DFT results

* Al2O3 in R-3c, rhombohedral, corundum-type structure, in compression along [2-1-10], other stresses relaxed: RPBE (remark: not checked against measurements) ideal compressive strength (first maximum of the true stress) 35.0 GPa, compressive engineering strain at peak stress 11 %
* Co in P6_3/mmc, hexagonal, in compression along [0001], other stresses relaxed: r²SCAN (remark: not checked against measurements) ideal compressive strength (first maximum of the true stress) 45.9 GPa, compressive engineering strain at peak stress 14 %
* NiSi in Pnma, orthorhombic, MnP-type structure, axes b < a < c, in compression along [001], other stresses relaxed: PBEsol (remark: not checked against measurements; the functionals may not fail in the same way; not well converged with the k-mesh, so an early peak may not be real) ideal compressive strength (first maximum of the true stress) 7.56 GPa, compressive engineering strain at peak stress 7.4 %
* InP in F-43m, cubic, in compression along [110], other stresses relaxed: HSE06 on r2SCAN geometries (remark: not checked against measurements; a rough estimate, from a coarse k-mesh; in r2SCAN an instability sets in before the peak) compressive strength of the perfect crystal (estimated at the strain of the r²SCAN stress peak) 26.0 GPa
* TaN in P-6m2, hexagonal, WC-type structure, in compression along [0001], other stresses relaxed: PBEsol (remark: not checked against measurements; in r2SCAN an instability sets in before the peak) ideal compressive strength (first maximum of the true stress) 340.0 GPa, compressive engineering strain at peak stress 25 %